First-principles data

Task: estimate the Boltzmann equation in r²SCAN result for stannite-type CuZn₂InSe₄.
Answer: share of the lattice thermal conductivity that is tunnelling between modes at 300 K by the Boltzmann equation in r2SCAN 2.00 %, ratio of the best direction's lattice thermal conductivity to the worst's at 300 K by the Boltzmann equation in r2SCAN 1.00, lattice thermal conductivity in its worst direction at 300 K by the Boltzmann equation in r2SCAN 8.27 W/(m K), mean width of the phonons, as a share of their frequency, at 300 K by the Boltzmann equation in r2SCAN 1.80 % and mean lattice thermal conductivity in r2SCAN at 300 K 8.3 W/(m K)

Task: estimate the r²SCAN+rVV10 result for the (110) facet of Mg₂Ni₂Sn intermetallic (Immm) (spin polarization neglected).
Answer: surface energy 1.30 J/m2

Q: What does r²SCAN, with independent particles give for Sr₃CaHg intermetallic (Cm)?
A: The film's extinction coefficient k at 193 nm is 1.14, the film's refractive index n at 193 nm is 0.85 and the thickness for an optical density of 3 at 193 nm is 99 nm.

Q: What does r2SCAN give for LuRh (Pm-3m)?
A: The bulk modulus is 135 GPa.

Q: What does r²SCAN+rVV10 give for olivine-type Mg₂SiS₄?
A: The volume is 19.8 Å³/atom.

Q: What does r²SCAN+D4 give for the actinium gallium telluride Ac₂Ga₂Te (R3̄m)?
A: The share of the heat-carrying phonons' scattering that is by four-phonon collisions at 300 K by the Boltzmann equation in r2SCAN is 5.0 % and the free path beyond which half of the heat is carried at 300 K by the Boltzmann equation in r2SCAN is 55.2 nm.

Task: estimate the r2SCAN result for CaPt2Au4 (I4/mmm).
Answer: formation energy -0.41 eV/atom

Q: What does PBEsol with the coupling to phonons give for Mo₇Tc intermetallic (P4/mmm)?
A: The Sommerfeld coefficient γ is 29.24 mJ/(mol K²).

Q: What does r²SCAN with spin-orbit coupling give for Hg₂GeSiAs₄ (I4̄)?
A: The inversion energy by r2SCAN (negative if inverted) is -0.31 eV.

Task: estimate the r2SCAN result for the lutetium nickel oxide LuNi₂O₄ (Fd3̄m).
Answer: volume 11.2 Å³/atom

Q: What does r2SCAN give for Ta₂Te₄O₁₃ (Pc)?
A: The density is 6.37 g/cm³, the energy above competing phases is 15 meV/atom and the cohesive energy is 5.07 eV/atom.

Q: What does r2SCAN give for YCo₂Ga₃ intermetallic (Cmcm)?
A: The shear modulus is 52 GPa and the Young's modulus is 136 GPa.

Q: What does r²SCAN's bands fitted to HSE06's (without spin-orbit coupling) give for Na₃TeF (Pm3̄m) (temperature: 900, bands: hse06, carriers: electrons, doping: 19)?
A: The band gap of the bands used, in HSE06 is 3.29 eV.

Task: estimate the r²SCAN+U result for V4O7 (P-1).
Answer: calculated Kane energy of the transition across the least direct gap 0.00 eV, calculated height of the onset of absorption above the band gap 0.21 eV, birefringence at 589 nm 0.507 and refractive index at 589 nm 2.07

Task: estimate the r2SCAN result for the scandium titanium nitride ScTi₂N₃ (Immm).
Answer: volume 10.1 Å³/atom

Task: estimate the r2SCAN result for the (132) surface of Hg4BeSe5 (I-4).
Answer: surface energy 0.23 J/m2